First-principles data

We ran revPBE+D3(BJ) on Cu on the Zn site (CuZn) (site 5 of 5) in monoclinic Zn5MgO6 [Cm] (site fraction 1/15) (remark: doubtful) and found that its theoretical largest eigenvalue gap in the neighborhood of the Fermi level is 0.749 eV. We ran HSE06@PBE on a sheet of Sb2S3 [C2/m] (2 layers) and found that its EA is 4.6 eV. We ran SevenNet-0 (machine-learned potential) on monoclinic Bi2Ni [C2/m] and found that its lowest optical phonon frequency at Γ (imaginary shown as negative) is 40.30 cm-1. We ran DFT (PBE) on the (11-20) surface of rhombohedral RuNi [R-3m] (thickness t = 5.2 Å) and found that its mean nearest-neighbor separation is 2.476 Å, its film thickness measured between the outermost atomic centers is 3.612 Å and its min. internuclear distance is 2.475 Å. When tetragonal NbTa3C2N2 [I4/mmm] is calculated with DFT (r2SCAN), the theoretical band gap is 0.0 eV. We ran DFT (PBE) on the (11-20) surface of trigonal ordered InAs0.5Sb0.5 [P3m1] (thickness t = 6.8 Å) and found that its EA is 4.2 eV. When rhombohedral Al2CdSO3 [R-3m] is calculated with SCAN, the theoretical band gap is 2.1 eV. When a neutral Pd-on-Si antisite (next to 6 Co, 1 Pd and 6 Si) in Co3PdSi4 [R3] (32-atom cell) is calculated with DFT (PBEsol), the average displacement of first-nearest-neighbor atoms away from the defect site is 0.044 Å and the largest displacement of a host atom is 0.204 Å. We ran MACE-MPA-0 (machine-learned potential) on the neutral Y vacancy (VY) in rhombohedral LuYO3 [R32] (30-atom supercell, referenced to the pure elements) (remark: doubtful) and found that its defect formation energy is 12.1 eV. We ran PBE+rVV10L on a neutral O vacancy (site 1 of 6) in WMoO6 [Pc] (32-atom cell) and found that its theoretical largest eigenvalue gap in the neighborhood of the Fermi level is 1.043 eV and its theoretical highest occupied to lowest unoccupied eigenvalue gap is 0.000 eV. We ran BLYP on N on the O site (NO) in cubic ZrOS (doped with 12.5% nitrogen) and found that its total magnetization of the cell is 0.938 μB and its largest single-site spin moment (m_max) is 0.281 μB. When Rb on the Sr site (Rb_Sr) in cubic BaSrSbVO6 [F-43m] (site fraction 1/4) is calculated with DFT (PBEsol), the total magnetization of the cell is 6.999 μB and the largest single-site spin moment (m_max) is 1.294 μB.